monoclinic ZrO2(001) hydroxylated to 7.5 bridging OH/nm², reaction O-Ti(OiPr)3* + H2O → O-Ti(OH)(OiPr)2* + iPrOH (co-reactant's ligand exchange; following O-H* + Ti(OiPr)4 → O-Ti(OiPr)3* + iPrOH; the grafted Ti is bonded to two O and one OH of the surface), 1.07 nm² surface cell
functional: r2SCAN+rVV10
remark: charges from the smooth valence density
effective Bader charge at the TS geometry of the Ti atom taking part in the reaction: 2.33 e
effective Bader charge at the TS geometry of the H atom taking part in the reaction: 0.67 e